{"compound": "initially bare α-quartz SiO2(0001), closed by siloxane bridges, after adsorbing 4.9 HF per nm²", "system": "removal of one surface atom as SiF4(g), 1.44 nm² cell", "method": "r2SCAN+rVV10", "remark": "not checked against measurements; a rebuilt layer, which a real surface needn't reach; an upper bound", "energy of removal at the most favourable site found, using surface ligands where any are needed [eV]": 6.72}
{"compound": "clean (100) surface of TiN", "system": "reaction AlMe2* → AlMe* + Me* (further dissociation; following AlMe3 → AlMe2* + Me*; the grafted Al is bonded to one N of the surface), in-plane supercell area 1.16 nm²", "method": "r2SCAN+rVV10", "remark": "its electronic state is in doubt; the saddle may be that of another motion", "qB(reacting Ti, TS) [e]": 1.96, "qB(reacting Al, TS) [e]": 1.17, "qB(reacting C, TS) [e]": -0.41}
{"compound": "beta-Ga2O3", "space_group": "C2/m", "system": "Be on Ga's site next to Cl on O's site, in its lowest form at each charge", "method": "HSE06", "remark": "the supercell may bias an open shell's anisotropy; a charge isn't stable at this strain; not checked against measurements", "CTL (+1/0) referenced to the valence band edge, -2% in-plane biaxial strain on (001) [eV]": 0.387}
{"compound": "non-crystalline In–Ga–Zn oxide with [In]:[Ga]:[Zn] = 1:1:4", "system": "Ga atom (bonded to 4 O; 3.94 Å from the defect) at an O vacancy with one H 3.0 Å away (charge -1; as H on metal; the missing O was bonded to 1 In and 2 Zn; the metals nearest to the vacant site are In at 1.5 Å, Zn at 1.7 Å, Zn at 2.6 Å, Ga at 3.1 Å and Zn at 3.1 Å)", "method": "r2SCAN", "remark": "not checked against measurements; a learned potential made the glass; metals trap two of the electrons, and in HSE06 such forms are almost never as stable as charge +1; without the cell's charged background, about 0.2 eV higher per unit of positive charge; with the core hole its sign may differ", "Ga 1s binding energy shift in the initial-state approximation, relative to the Ga mean in the pristine film [eV]": 0.39, "ΔEB(Ga 1s, initial state) with respect to the same site in the defect-free cell [eV]": -0.38}
{"compound": "bixbyite yttrium oxide", "system": "point defect Sc_Y, Y site in a shell of 6 O, mean radius 2.28 Å, charge states 0 and -1 with net moments of 0 μB and 1 μB respectively", "method": "HSE06", "remark": "the host also self-traps holes; such energies were too low in their lab check", "classical (Franck-Condon) emission energy for radiative hole capture at charge -1 [eV]": 4.08}
{"compound": "clean Al(111) surface", "system": "surface Al atom (bonded to 8 Al, and to W of the adsorbate; 0.2 Å below the adsorbate-free surface's top heavy atom) beside the adsorbed product of the step WF6 → WF5* + F*, adsorbate coverage of 0.91 per nm²", "method": "r2SCAN+rVV10", "remark": "the product may have lower forms", "Al-Al bond length (min) [Å]": 2.68, "largest bond length d(Al–Al) [Å]": 2.86, "d(Al–W_ads) [Å]": 2.60}
{"compound": "non-crystalline In–Ga–Zn oxide with [In]:[Ga]:[Zn] = 1:3:2", "system": "In atom (bonded to 5 O; 3.95 Å from the defect) at an O vacancy (charge 0; the missing O was bonded to 2 Ga and 1 Zn; nearest metals Ga at 1.5 Å, Ga at 1.5 Å, Zn at 2.0 Å, Ga at 2.9 Å and Zn at 3.5 Å)", "method": "HSE06 on r2SCAN geometries", "remark": "such values missed their lab check, which had only other elements; a learned potential made the glass", "nuclear quadrupole interaction constant C_Q(¹¹⁵In) [MHz]": 287}
{"compound": "O vacancy at the 180° domain boundary on the (010) plane in polar Pca2₁ HfO2", "system": "with the tetragonal pattern kept and the polar layers in register, at -2% biaxial strain across the polar axis, charge 0, defect at (0.25, 0.75, 0.25) of the non-polar parent's cell, 3-fold O site, one defect per 52 Å² of wall, wall moving with oxygen staying in its cation tetrahedron", "method": "LDA on r2SCAN+rVV10 geometries", "remark": "not checked against measurements; may be far too low, as this method favours a form midway through the step", "energy barrier for the domain wall to step through the defect in the easier direction [eV]": 0.027, "barrier to the wall stepping through the defect in the less favorable direction [eV]": 0.028, "activation energy for motion of an equal area of pristine domain wall [eV]": 0.064}